First-principles data

compound; space group; system; method; remark; result
gallium(III) phosphide (GaP); -; Ga-site Na, 6.25% Na-doped; TASK; doubtful: the moment doesn't fit the electron count, so bands are partly filled on this k-mesh; "net spin moment of the cell 0.889 μB; largest spin moment on one atom 0.083 μB"
HfPdCu; P4/mmm, no. 123; -; DFT-PBEsol; -; calculated band gap 0.00 eV
ε-dititanium nitride (101); P42/mnm, no. 136; thickness t = 10.2 Å; DFT-PBEsol; -; surface energy 2.83 J/m²
fergusonite lutetium orthoniobate; -; O-site As (4-fold site), site fraction 1/16; hybrid DFT (HSE06); -; "calculated widest gap near the Fermi level 1.643 eV; calculated gap between filled and empty levels 1.643 eV; net spin moment of the cell 1 μB; largest spin moment on one atom 0.412 μB"